Calculated properties

At the PBEsol+SOC level, WCo (R-3m) shows a magnetization M of 0.3 μB per atom.

At the MN15 level, RbKTeBr4I2 (Cm) (remark: doubtful: it includes the strain energy of another functional's geometry) shows an energy relative to the composition-weighted average of K2TeBr4I2 and Rb2TeBr4I2 in their C2/m forms of 1.434 meV per atom.

At the HSE03 level, NbSnTeS2Se (Cm) (remark: doubtful: it includes the strain energy of another functional's geometry) shows an energy relative to the composition-weighted average of NbSnS3Se and NbSnTe3Se in their Pm forms of 21.66 meV per atom.

According to vdW-DF2, BaRuP(1 0 0) surface (P4/nmm) (4.0 Å thick layer) has a workfunction of 3.7 eV.

At the PET-OMat-S (machine-learned potential) level, Ga4N3P (R3m) shows a formation enthalpy of -0.3 eV/atom.

According to DFT-PBEsol, RhAg8(0 0 1) surface (I4/mmm) (6.1 Å thick layer) (remark: doubtful) has a density of electronic states g(E) within roughly 0.2 eV on either side of the Fermi level of 0.373 states/eV per atom.

At the WC level, HgCd3S4 (Amm2) shows a G_VRH of 16.75 GPa, an isotropic Young's modulus in the Voigt–Reuss–Hill (VRH) scheme of 46.61 GPa, a Poisson's ratio (Voigt–Reuss–Hill average) of 0.391, a longitudinal wave velocity of the polycrystalline aggregate of 4.084 km s⁻¹, a transverse elastic wave velocity in the polycrystal of 1.728 km s⁻¹ and a Θ_D (elastic) of 199.9 K.

According to r2SCAN+D3(BJ)-ATM, neutral V_In (site 3 of 4) in In4Ga4Se7Te (Pm) (pure-element reservoirs, 32-atom supercell) has a formation enthalpy of 2.6 eV.

According to DFT-r2SCAN, the (110) surface of MgZr2Mo (P4/mmm) (9.6 Å film) has a workfunction of 4.2 eV.

At the r2SCAN+rVV10 level, neutral Cu_i in BaAlGeF (P4/nmm) (supercell size: 32 atoms) (remark: doubtful) shows a net spin magnetisation per cell of 0.000 μ_B and a max. atomic spin moment m_s of 0.000 μ_B.

At the PET-OMat-S (machine-learned potential) level, Al2Ga2N2PSb (Amm2) shows an energy relative to the composition-weighted average of Ga4N2PSb and Al4N2PSb in their Amm2 forms of 7.866 meV per atom.

At the SevenNet-l3i5 (machine-learned potential) level, Zr3Rh2PdAl3 (P-62m) shows a volume per atom of 18 Å3/atom.

According to rev-vdW-DF2, V9Mo2 (C2/m) has a density of electronic states g(E) within roughly 0.4 eV on either side of the Fermi level of 1.355 states/eV per atom.

At the evGW0@r2SCAN level, Al4Ga2PN5 (C2) shows a calculated band gap of 1.3 eV.

At the DFT-r2SCAN level, LaAg2Zn (R-3m) shows a density of electronic states g(E) within roughly 0.2 eV on either side of the Fermi level of 0.699 states/eV per atom and a mean Fermi velocity ⟨v_F⟩ of 4.877 10⁵ m/s.

According to PET-MAD-S 1.6 (machine-learned potential), Fr2Se (Fm-3m) has a longitudinal wave velocity of the polycrystalline aggregate of 1.712 km s⁻¹, a transverse elastic wave velocity in the polycrystal of 0.910 km s⁻¹ and a Θ_D (elastic) of 82.02 K.

According to DFT-HSE06, Sc5SiTe4 (I4/m) has a density of electronic states g(E) within roughly 0.4 eV on either side of the Fermi level of 0.419 states/eV per atom.

According to revPBE0, neutral V_Cs (11-fold site) in Cs2Sb (Pnma) (supercell size: 48 atoms) (remark: doubtful: the result may have an error that comes from the set-up or the analysis) has a max. atomic spin moment m_s of 0.205 μ_B.

According to DFT-r2SCAN, Ba2Bi(1 0 0) surface (I4/mmm) (7.8 Å thick layer) has a surface energy σ of 0.5 J/m2.

According to r2SCAN+D3(BJ)-ATM, neutral V_Al in Al2S3 (I41md) (supercell of 40 atoms, under sulfur-rich conditions) has a formation enthalpy of 2.0 eV.

At the HSE06+D3(BJ) level, a sheet of HfTaS3Se (Pm) (3 layers) (remark: doubtful) shows a workfunction of 5.2 eV.

At the DFT-r2SCAN level, Ba8ZnGa2 (C2/m) shows a bulk modulus B of 14 GPa.

At the DFT-r2SCAN level, K2HfHF5 (Amm2) shows a CBM effective mass of 1.53 m_e.

According to DFT-HSE06, C40 CrSi2 (P6222) has a calculated E_g (direct) of 1.471 eV. When CrSi2 (P6222) is measured, the smallest direct gap is 0.67 eV (optical absorption).

According to BLYP, Rh_Cu in triclinic CuWO4 (P-1) (1 out of 4) (remark: not the ground state; doubtful: the moment doesn't fit the electron count, so bands are partly filled on this k-mesh) has a calculated largest energy gap near the Fermi level of 0.644 eV and a calculated gap between the highest occupied and lowest unoccupied levels of 0.000 eV. In the lab, undoped CuWO4 (P-1) shows a band gap of 2.3 eV.

At the MACE-MPA-0 (machine-learned potential) level, PtAu8 (I4/mmm) shows a formation enthalpy of 0.0 eV/atom.

According to DFT-HSE06, S substituting for C in Ti3AlC2 (P63/mmc) (1 in 16) has a substitution energy E_sub of 0.3 eV.

According to HSE06+D3, an atomically thin sheet of H3CdSI3 (P1) (4 layers thick) (remark: doubtful) has an ionisation energy of 5.0 eV.

At the PET-OMAD-S (machine-learned potential) level, a neutral Ag vacancy (next to 6 Ag, 3 In and 5 Mg) in Mg2Ag3In (Cmmm) (36-atom cell, from the pure elements) shows a formation enthalpy of 0.5 eV.

According to DFT-PBEsol, Al_Si in TiNb2Si2 (P4/mbm) (1 out of 12) has a density of electronic states g(E) within roughly 0.4 eV on either side of the Fermi level of 0.355 states/eV per atom.

At the r2SCAN+rVV10 level, KBaHgSb(1 1 0) surface (F-43m) (8.7 Å thick layer) shows an ionisation energy of 3.2 eV.

At the DFT-PBEsol level, Sc3AlTe6 (R-3) shows a formation enthalpy of -1.0 eV/atom.